DFT results

| formula | case | method | remark | result |
|---|---|---|---|---|
| SiHMe3 adsorbed on bare GaN(10-10) | not dissociated, surface concentration 1.01E14 cm-2 | r²SCAN+rVV10 | not checked against measurements; at best metastable, as a reacted form is lower in r2SCAN+rVV10 | adsorption energy (negative if bound) -0.93 eV |
| O<sub>2</sub> adsorbed on the Ru(10-15) surface with 1.8 preadsorbed Cp ligands per nm² | 1.69 nm² surface supercell | RPBE//rev-vdW-DF2 | the same calculation in rev-vdW-DF2 missed its lab check on clean surfaces; the program warned about an electronic state; an adsorbed state may be short-lived; only a state on top of the layer, and a chemisorbed one may have been missed; it may split as it lands | adsorption energy (negative if bound) -0.02 eV |
| Mo_Co substitutional defect at the coincidence interface of CoSi<sub>2</sub>(111) terminated by Si and two graphene layers | substituting for Co 2.0 Å from the interface plane, one solute atom per 1.10 nm², matched at 3:7 surface cells, rotated by 10.9°, graphene strained by 0.1% and 0.1% | r²SCAN+rVV10 | not checked against measurements; an idealized interface, with no sites tried inside the graphene; a lower, rearranged form isn't counted | segregation energy from its most stable form, off the lattice sites beside an empty Co site, in bulk CoSi2 (negative if bound) -0.68 eV |
| baddeleyite (O<sub>2</sub>Zr) | Cl<sub>O</sub>–N<sub>O</sub> complex, charge +1, spin 1/2, on the O site with 3 Zr at a mean 2.09 Å and the O site with 3 Zr at a mean 2.09 Å, about C1 symmetry, nucleus: Zr with 5 O at 2.05 to 2.19 Å, 1 N at 2.23 Å and 1 Cl at 2.45 Å, 2.23 Å from the atom with the most spin | PBEsol on HSE06 geometries | this charge is never the stable one; the isotropic part is numerically unsure by about 3 MHz; the isotropic part lacks core polarization | isotropic ⁹¹Zr hyperfine coupling a 8.09 MHz |